crystal	space group	theory	atomic volume [Å^3/atom]
NiCo$_5$	#189	r2SCAN	11
LuAP (LuAP)	-	r2SCAN	10